DFT results

According to PBEsol (partly with r2SCAN force constants) + T-matrix and Boltzmann transport, a phosphorus dopant on a silicon site in 4H-silicon carbide (polytype 4H, cubic (k) Si site, charge state +1, N_def = 1E20 cm^-3, carrier scattering of phonons omitted) (remark: the same calculation in r2SCAN missed its lab check on dopants that give free carriers; the defect's scattering is probably a little low) has a mean defect-induced phonon scattering rate at 2 THz of 0.0045 ns⁻¹, a mean defect-induced phonon scattering rate at 3 THz of 0.024 ns⁻¹, a mean defect-induced phonon scattering rate at 4 THz of 0.083 ns⁻¹, a mean defect-induced phonon scattering rate at 6 THz of 0.62 ns⁻¹, a mean defect-induced phonon scattering rate at 8 THz of 3.8 ns⁻¹ and a mean defect-induced phonon scattering rate at 12 THz of 5.8 ns⁻¹.
At the HSE06 (partly with r2SCAN force constants) + T-matrix and Boltzmann transport level, Ba on Al's site in alpha-Al2O3 in R-3c (charge -1, Ba relaxed off the site, no free-carrier scattering, 1e20 defects/cm³) (remark: the same calculation in r2SCAN missed its lab check on dopants that give free carriers; the defect's scattering is probably a little low) shows a mean defect-induced phonon scattering rate at 2 THz of 3.1 ns⁻¹, a mean defect-induced phonon scattering rate at 3 THz of 37 ns⁻¹, a mean defect-induced phonon scattering rate at 4 THz of 400 ns⁻¹, a mean defect-induced phonon scattering rate at 6 THz of 170 ns⁻¹, a mean defect-induced phonon scattering rate at 8 THz of 190 ns⁻¹ and a mean defect-induced phonon scattering rate at 12 THz of 270 ns⁻¹.
According to HSE06 (partly with r2SCAN force constants) + T-matrix and Boltzmann transport, a magnesium dopant on an indium site in indium gallium zinc oxide in R3m (modeled as ordered, q = -1 defects at 1E20/cm³, no phonon scattering by electrons or holes) (remark: the same calculation in r2SCAN missed its lab check on dopants that give free carriers; the defect's scattering is probably a little low; the real, disordered material conducts heat much less well) has a mean defect-induced phonon scattering rate at 0.5 THz of 0.014 ns⁻¹, a mean defect-induced phonon scattering rate at 1 THz of 0.21 ns⁻¹, a mean defect-induced phonon scattering rate at 1.5 THz of 0.97 ns⁻¹, a mean defect-induced phonon scattering rate at 2 THz of 2.3 ns⁻¹, a mean defect-induced phonon scattering rate at 3 THz of 26 ns⁻¹ and a mean defect-induced phonon scattering rate at 4 THz of 35 ns⁻¹.
According to HSE06 (partly with r2SCAN force constants) + T-matrix and Boltzmann transport, a hafnium dopant on a boron site in cubic boron nitride (charge state +1, free-carrier scattering neglected, defect concentration 1 × 10²⁰ cm⁻³) (remark: the same calculation in r2SCAN missed its lab check on dopants that give free carriers; the defect's scattering is probably a little low; from a small supercell, whose images affect the defect strongly) has a mean defect-induced phonon scattering rate at 3 THz of 110 ns⁻¹, a mean defect-induced phonon scattering rate at 4 THz of 470 ns⁻¹, a mean defect-induced phonon scattering rate at 6 THz of 54 ns⁻¹, a mean defect-induced phonon scattering rate at 8 THz of 58 ns⁻¹, a mean defect-induced phonon scattering rate at 12 THz of 110 ns⁻¹ and a mean defect-induced phonon scattering rate at 16 THz of 130 ns⁻¹.
According to HSE06 (partly with r2SCAN force constants) + T-matrix and Boltzmann transport, substitutional oxygen in carbon in Fd3̄m (neutral defect with 2 unpaired electrons, concentration 1 × 10²⁰ cm⁻³) (remark: the same calculation in r2SCAN missed its lab check; leaves out scattering by the defect's spin or reorientation; from a small supercell, whose images affect the defect strongly) has a mean defect-induced phonon scattering rate at 4 THz of 0.27 ns⁻¹, a mean defect-induced phonon scattering rate at 6 THz of 1.6 ns⁻¹, a mean defect-induced phonon scattering rate at 8 THz of 6.5 ns⁻¹, a mean defect-induced phonon scattering rate at 12 THz of 120 ns⁻¹, a mean defect-induced phonon scattering rate at 16 THz of 150 ns⁻¹ and a mean defect-induced phonon scattering rate at 24 THz of 110 ns⁻¹.
At the r2SCAN + T-matrix and Boltzmann transport level, a hafnium dopant on a gallium site in zinc-blende gallium(III) arsenide (charge state +1, free-carrier scattering neglected, defect concentration 1 × 10²⁰ cm⁻³) (remark: this method missed its lab check on dopants that give free carriers; the defect's scattering is probably a little low) shows a mean defect-induced phonon scattering rate at 0.5 THz of 0.091 ns⁻¹, a mean defect-induced phonon scattering rate at 1 THz of 2.2 ns⁻¹, a mean defect-induced phonon scattering rate at 1.5 THz of 40 ns⁻¹, a mean defect-induced phonon scattering rate at 2 THz of 110 ns⁻¹, a mean defect-induced phonon scattering rate at 3 THz of 46 ns⁻¹ and a mean defect-induced phonon scattering rate at 4 THz of 12 ns⁻¹.
At the r2SCAN + T-matrix and Boltzmann transport level, a hafnium dopant on a gallium site in α-gallia in R3̄c (charge state +1, free-carrier scattering neglected, defect concentration 1 × 10²⁰ cm⁻³) (remark: this method missed its lab check on dopants that give free carriers; the defect's scattering is probably a little low) shows a mean defect-induced phonon scattering rate at 1.5 THz of 1.2 ns⁻¹, a mean defect-induced phonon scattering rate at 2 THz of 5.8 ns⁻¹, a mean defect-induced phonon scattering rate at 3 THz of 150 ns⁻¹, a mean defect-induced phonon scattering rate at 4 THz of 82 ns⁻¹, a mean defect-induced phonon scattering rate at 6 THz of 57 ns⁻¹ and a mean defect-induced phonon scattering rate at 8 THz of 99 ns⁻¹.
According to HSE06 (partly with r2SCAN force constants) + T-matrix and Boltzmann transport, a lanthanum dopant on a zinc site in wurtzite zinc(II) oxide (charge state +1, free-carrier scattering neglected, defect concentration 1 × 10²⁰ cm⁻³) (remark: the same calculation in r2SCAN missed its lab check on dopants that give free carriers; the defect's scattering is probably a little low) has a mean defect-induced phonon scattering rate at 1.5 THz of 78 ns⁻¹, a mean defect-induced phonon scattering rate at 2 THz of 170 ns⁻¹, a mean defect-induced phonon scattering rate at 3 THz of 54 ns⁻¹ and a mean defect-induced phonon scattering rate at 4 THz of 48 ns⁻¹.
According to PBEsol (partly with r2SCAN force constants) + T-matrix and Boltzmann transport, a tungsten dopant on a germanium site in zinc-blende GeSi (1×10²⁰ neutral defects per cm³, each with 2 unpaired electrons, host modeled as ordered) (remark: the same calculation in r2SCAN missed its lab check; leaves out scattering by the defect's spin or reorientation; from a small supercell, whose images affect the defect strongly; the real, disordered material conducts heat much less well) has a mean defect-induced phonon scattering rate at 0.5 THz of 0.066 ns⁻¹, a mean defect-induced phonon scattering rate at 1 THz of 1.4 ns⁻¹, a mean defect-induced phonon scattering rate at 1.5 THz of 16 ns⁻¹, a mean defect-induced phonon scattering rate at 2 THz of 200 ns⁻¹, a mean defect-induced phonon scattering rate at 3 THz of 81 ns⁻¹ and a mean defect-induced phonon scattering rate at 4 THz of 65 ns⁻¹.
At the PBEsol (partly with r2SCAN force constants) + T-matrix and Boltzmann transport level, a boron dopant on a magnesium site in rock-salt magnesia (charge state -1, off-center B, free-carrier scattering neglected, defect concentration 1×10²⁰ cm⁻³) (remark: the same calculation in r2SCAN missed its lab check on dopants that give free carriers; the defect's scattering is probably a little low) shows a mean defect-induced phonon scattering rate at 2 THz of 1.2 ns⁻¹, a mean defect-induced phonon scattering rate at 3 THz of 7.6 ns⁻¹, a mean defect-induced phonon scattering rate at 4 THz of 44 ns⁻¹, a mean defect-induced phonon scattering rate at 6 THz of 180 ns⁻¹, a mean defect-induced phonon scattering rate at 8 THz of 160 ns⁻¹ and a mean defect-induced phonon scattering rate at 12 THz of 210 ns⁻¹.
According to r2SCAN + T-matrix and Boltzmann transport, an arsenic dopant on an aluminum site in 2H-aluminum nitride (charge state -2, off-center As, free-carrier scattering neglected, defect concentration 1×10²⁰ cm⁻³) (remark: this method missed its lab check on dopants that give free carriers; the defect's scattering is probably a little low) has a mean defect-induced phonon scattering rate at 2 THz of 5.8 ns⁻¹, a mean defect-induced phonon scattering rate at 3 THz of 280 ns⁻¹, a mean defect-induced phonon scattering rate at 4 THz of 120 ns⁻¹, a mean defect-induced phonon scattering rate at 6 THz of 220 ns⁻¹, a mean defect-induced phonon scattering rate at 8 THz of 200 ns⁻¹ and a mean defect-induced phonon scattering rate at 12 THz of 180 ns⁻¹.